* HfZrSi (#139): BLYP (remark: doubtful: it includes the strain energy of another functional's geometry) enthalpy of formation -0.5 eV per atom